Simulation summary

DFT-r2SCAN gives Al₃B₅N₈ (space group Pmm2, #25) (1 GPa) an electron effective mass m* of 0.70 mₑ.
PET-OMat-S (machine-learned potential) predicts that CoAsP (space group P2₁, #4) (-1.2% (001) biaxial strain) has a mean atomic volume of 14.2 Å^3/atom.